With DFT (PBEsol), we obtain for PbSnSeTe in R3m (remark: doubtful: the gap is so narrow that the bands may be crossed or inverted) a computed band gap of 0.09 eV. With PBEsol+U, we obtain for cubic PrO₂ a net moment of 0.33 μB/atom. With DFT (PBEsol), we obtain for Al2InGaSe6 in P-6m2 an energy of formation of -0.39 eV/atom. Calculations on Al1 O3 V1 in R3c, rhombohedral (FM spin arrangement) with r2SCAN meta-GGA yield a largest spin moment on one atom of 1.830 μB. Calculations on beta-TaNO in P2₁/c, monoclinic ([001] axis strained uniaxially by -2.4%) with r2SCAN meta-GGA (remark: doubtful) yield a hole mass (harmonic mean over directions) of 1.239 m_e. Calculations on NaHgAs3O6 in R3 with MACE-MPA-0 (machine-learned potential) yield a lowest optical phonon at the zone centre (negative if imaginary) of 37.94 cm⁻¹. Calculations on Mo1 Sn2 in I4/mmm, tetragonal with DFT (PBE) yield a density of states at the Fermi level of 0.183 states/eV per atom, a mean Fermi velocity of 2.949 10⁵ m/s, a shear modulus (Hill average) of 81.69 GPa, a Young's modulus (Hill average) of 197.8 GPa, an elastic constant C11 of 198.9 GPa and an elastic constant C12 of 81.42 GPa. With DFT (PBEsol), we obtain for Co1 Pd2 Pt1 in P2/m, monoclinic a volume of 13.8 Å³/atom.